First-principles data

formula, space group, functional, d_NN(Nb–C) [angstrom], d_NN(Sc–C) [angstrom], d_NN(Sc–Bi) [angstrom]
Sc4Nb2C3Bi3, C2/c, r²SCAN, 2.18, 2.30, 3.09